First-principles data

[PBEsol] HfWGeSi3 [P4mm]: volume = 14.9 Å³ per atom
[PBEsol] CuPd2Al4 [Cmmm]: volume = 14.9 Å³ per atom
[r²SCAN+rVV10+SOC] Mg2LiGaS4 [I-42m]: volume = 21.2 Å³ per atom
[PET-MAD-S 1.6+D3(BJ) (machine-learned potential)] Al5N2P3 [R3m]: volume = 15.8 Å³ per atom
[PET-OMat-S (machine-learned potential)] CaNb2Pt2 [I4/mmm]: volume = 20.8 Å³ per atom
[HISS] Y2ZnIn [P4/mmm], +1.2% uniaxial strain along [001]: volume = 24.7 Å³ per atom
[PET-OMat-S (machine-learned potential)] SrCaIr4Ge4 [Cmmm], +0.5% equibiaxial strain in (001): volume = 19.0 Å³ per atom
[rVV10] NbWSSe3 [P3m1], -0.8% equibiaxial strain in (0001): volume = 21.1 Å³ per atom